Calculated properties

When the aqueous cleavage of the Si-H bond of Si(OSiH3)(SiH3)(OH)-H (a cluster model of silicon with oxygen) by HF (extra explicit waters: 3, etchant: 1 M, mechanism: associative) is calculated with LC-ωPBE-D3(BJ)/SMD//B3LYP-D4 (remark: this method missed its lab check), the ΔG‡(25 °C, largest rise from reactants or any earlier minimum) is 74.2 kJ mol⁻¹ and the log10 of the Eyring rate constant per bond (s⁻¹) at 25 °C and 1 M etchant is -0.2.
When the Si vacancy in sinoite (disilicon dinitride oxide) (μ_tot(q = -2) = 0 μB, μ_tot(q = -3) = 1 μB, q = -2 in a metastable atomic configuration) is calculated with HSE06 + one-dimensional multiphonon theory (remark: a lower electronic state was found; the carrier changes its orbital on the way; one vibration describes it poorly; from an extrapolated curve; the repulsion is overstated; such values missed their lab check badly, and real capture can be far faster), the direct NMP electron capture cross section, 300 K, charge state -2 is 2.8e-24 cm², the direct NMP electron capture cross section, 450 K, charge state -2 is 3.8e-23 cm², the Cn (300 K, direct multiphonon capture, defect charge q = -2 before capture) is 4.8e-17 cm³/s and the activation energy of the electron capture cross-section near 300 K, charge state -2 is 0.18 eV.
When AlMe2Cl adsorbed on α-quartz SiO2(10-10) with 7.6 vicinal silanols per nm² (coverage 0.76 per nm², intact) is calculated with RPA@PBEsol//r2SCAN+rVV10 (remark: not checked against measurements; counts from the monomer, though the vapour can be largely dimers), the ΔE_ads (negative means binding) is -1.18 eV.
When the gas-phase reaction GeH2(NH3) → GeH2 + NH3 is calculated with CCSD(T)//PBE0-D3(BJ) (remark: not checked against measurements), the DH_298 (bond dissociation enthalpy) is 88.4 kJ mol⁻¹.
We ran LAK on r2SCAN geometries on an In atom (bonded to 6 O at 2.13 to 2.35 Å) in a-InGaZnO (In:Ga:Zn = 2:2:1) (quenched, defect-free, sample ID 1) (remark: such values missed their lab check, which had only other elements; a learned potential made the glass) and found that its ¹¹⁵In C_Q is 194 MHz.
We ran HSE06 on r2SCAN+rVV10 geometries on polar orthorhombic (space group No. 29) Hf₀.₅Zr₀.₅O₂ co-substituted with Al (3.12% of cation sites) and Y (3.12% of cation sites) plus compensating O-site vacancies (1.56% of O sites) (fully relaxed at zero stress, one Hf₁₅Zr₁₅AlYO₆₃ special quasirandom structure, uniform switching path that exchanges the polar and spacer layers) (remark: not checked against measurements; may be too low, as this method's own top may lie elsewhere; another path to the same state is lower) and found that its ΔEsw (switching barrier) is 37.6 meV per formula unit.
We ran rev-vdW-DF2 on N* on Ru(0001) (10.5 N/nm² adlayer (6 per cell), weakest-bound atom in its most stable position, in the presence of the other adatoms) (remark: metastable, as a structure with two adatoms bonded lies lower) and found that its Δr_max of the host atoms (due to all N in the cell) is 0.12 Å and its total strain energy of the substrate in the simulation cell, arising from all its N atoms is 0.71 eV.
When the oxidative reaction of CH3C(O)OOH with the Si–Si linkage of the silicon model cluster SiH(SiH₃)₂–SiH₃ in aqueous medium (one-step oxidation, [etchant] = 1 M, 3 extra explicit H2O) is calculated with LC-ωPBE-D3(BJ)/SMD//B3LYP-D4 (remark: this method missed its lab check), the Gibbs free energy of the reactant complex relative to the separated reactants at 25 °C is 18.3 kJ mol⁻¹, the Gibbs energy of the transition state relative to the separated reactants (2 Si-O bonds form, Si-Si breaks, O-O breaks and 2 H transfers, 25 °C) is 125.2 kJ/mol and the Gibbs energy ΔG of the post-reactive complex relative to the reactants at infinite separation (25 °C) is -447.2 kJ mol⁻¹.
When the reaction Si-H* + GeH4 → Si-GeH3* + H2 on (2×1)-reconstructed Si₀.₅Ge₀.₅(100) with each dimer atom capped by one H (1.22 nm² slab cell, gas phase at 10 Pa) is calculated with transition-state theory on rev-vdW-DF2//r2SCAN+rVV10 (remark: this method missed its lab check on sticking probabilities; one random arrangement of the alloy; other bonds change too; with estimated vibrations), the log10 of the first-order rate constant for reaction of the adsorbed species, in s⁻¹, at 250 °C is -7.3.
When the reaction Ru(tmm)(CO)3 → Ru(tmm)(CO)2* + CO (Ru(tmm)(CO)3 = tricarbonyl(trimethylenemethane)ruthenium) at a full inhibitor layer of (dimethylamino)trimethylsilane (bound by SiMe3(NMe2) + H* → SiC3H9* + C2H7N; 2.7 per nm²), less one molecule per cell, on amorphous WO3 with 4.1 OH per nm² (a model of tungsten's native oxide) (1.46 nm² cell, gas at 10 Pa) is calculated with transition-state theory on HSE06-D3(BJ)//r2SCAN+rVV10 (remark: not checked against measurements; an unconfirmed saddle; one patch of a glass that a learned potential made; with estimated vibrations), the log10(r_net / s⁻¹) per site at 150 °C, competing reactions neglected is -11.9, the log10(r_net / s⁻¹) per site at 250 °C, competing reactions neglected is -9.6 and the log10(r_net / s⁻¹) per site at 350 °C, competing reactions neglected is -8.0.
When the second intermediate in the aqueous cleavage of the Si-O bond of Si(OH)3-OSi(OH)3 (a cluster model of SiO2) by acetic acid (3 further explicit waters, etchant at 1 mol/L, associative path; at this point: adduct) is calculated with ωB97M-V/SMD//B3LYP-D4, the Si-O WBO (bond to leaving group) is 0.39, the IAO-derived charge of the silicon center is 1.88 e and the q_IAO(leaving O) is -0.85 e.
We ran RPBE//rev-vdW-DF2 on the reaction CH3N(CH3)CHC(CH3)(O)O* → CH3N(CH)CH3* + CH3C(O)O* on Cu(111) and found that its barrier height from the adsorbed reactant to the transition state is 0.41 eV.
When polar orthorhombic (Pca21) Hf0.5Zr0.5O2 with Ce on 12.5% of the cation sites (stress-free, one quasi-random Hf14Zr14Ce4O64 cell, single domain, axis 1 the long one and 3 along the polarization as counted from fluorite) is calculated with hybrid DFT (HSE06) (remark: not checked against measurements), the second-order elastic constant C44 is 87 GPa, the second-order elastic constant C55 is 75 GPa and the second-order elastic constant C66 is 113 GPa.
When gaseous HN3 (name: hydrazoic acid) is calculated with binary-encounter-Bethe (BEB) theory on Hartree-Fock orbitals with an ωB97M-V threshold (remark: not checked against measurements), the electron-impact total ionization cross section (TICS) at 12 eV is 0.117 Å², the electron-impact total ionization cross section (TICS) at 15 eV is 0.512 Å², the electron-impact total ionization cross section (TICS) at 20 eV is 1.21 Å², the electron-impact total ionization cross section (TICS) at 30 eV is 2.69 Å², the electron-impact total ionization cross section (TICS) at 50 eV is 4.15 Å² and the electron-impact total ionization cross section (TICS) at 70 eV is 4.65 Å².
We ran RPBE + harmonic transition-state theory on rescaled r2SCAN geometries and vibrations on an extra O atom in amorphous TaC (mean over cells, no tunneling) (remark: not checked against measurements; the glass itself settled at a site, which makes this unsure; a most stable site has a host atom moved to another place, and a lower one may have been missed; for H in metallic glasses such barriers are mostly above the measured ones; a learned potential made the glass; may be off by several orders of magnitude) and found that its log₁₀[D(25 °C)/(m²/s)] is -60.0, its log₁₀[D(100 °C)/(m²/s)] is -49.3 and its log₁₀[D(400 °C)/(m²/s)] is -30.3.
We ran rev-vdW-DF2 on the surface reaction cyclo[CH(SiH)CHCHCHCH](ads) → Cp(ads) + SiH(ads) on Si-terminated MnP-type RhSi(011) (b < a < c setting) (remark: this method missed its lab check) and found that its barrier height from the adsorbed reactant to the transition state is 0.65 eV.